Computed values

1. Cr$_{3}$Ga$_{2}$Mn (space group P4/mmm): r2SCAN meta-GGA shear modulus 57 GPa, Young's modulus 139 GPa